1. CrZn3As2Cl2 (space group Cmm2): r2SCAN+rVV10 (remark: doubtful: it includes the strain energy of another functional's geometry) heat of formation -0.51 eV/atom
2. Sc3AlO6 (space group R32): PBEsol heat of formation -3.47 eV/atom